Simulation summary

compound  symmetry  case  method  remark  result
PtPd3Ni2Si3  Amm2  -0.75% biaxial strain in the (001) plane  DFT-r2SCAN  -  longest Pd–X distance (X = first-shell neighbor) 2.873 Å; out-of-plane strain normal to (001) 0.924 %
Fe3PtPdNi7  #47  -  DFT-r2SCAN  -  longest Pd–X distance (X = first-shell neighbor) 2.661 Å
Sr2Pd2Al  #43  ε_biax = -1% in the (001) plane  DFT-r2SCAN  -  longest Pd–X distance (X = first-shell neighbor) 2.557 Å; out-of-plane strain normal to (001) 0.949 %
C6H12N2PdS4  #2  ε_biax = -1% in the (100) plane  HSE06+D3  -  longest Pd–X distance (X = first-shell neighbor) 2.329 Å; out-of-plane strain normal to (100) 1.353 %
MnCoPd2Ni8  P-1  +1.6% biaxial strain in the (001) plane  DFT-r2SCAN  -  longest Pd–X distance (X = first-shell neighbor) 2.635 Å; out-of-plane strain normal to (001) -1.057 %
Pd5Ni4  #71  +2% uniaxial strain parallel to [100]  DFT-r2SCAN  -  longest Pd–X distance (X = first-shell neighbor) 2.775 Å; average lateral strain -0.729 %
HfPdSi  #62  ε_biax = +3% in the (001) plane  DFT-r2SCAN  -  longest Pd–X distance (X = first-shell neighbor) 3.148 Å; out-of-plane strain normal to (001) -2.003 %
Cs2PdF3Br  #38  ε_biax = -1.5% in the (001) plane  DFT-HSE06  -  longest Pd–X distance (X = first-shell neighbor) 2.016 Å; out-of-plane strain normal to (001) 1.798 %
MnPd4Cu3Ni  Fmm2  at 4 GPa  DFT-PBEsol  -  longest Pd–X distance (X = first-shell neighbor) 2.768 Å; volume change -2.052 %
Fe5Co3NiPd  #8  -0.75% uniaxial strain parallel to [010]  DFT-PBEsol  -  longest Pd–X distance (X = first-shell neighbor) 2.840 Å; average lateral strain 0.297 %
Zr2PdSi2  #71  +2% uniaxial strain parallel to [010]  DFT-r2SCAN  -  longest Pd–X distance (X = first-shell neighbor) 2.452 Å; average lateral strain -0.537 %
Pd10InHgSe2  I4/mmm  -  DFT-r2SCAN  doubtful  longest Pd–X distance (X = first-shell neighbor) 3.081 Å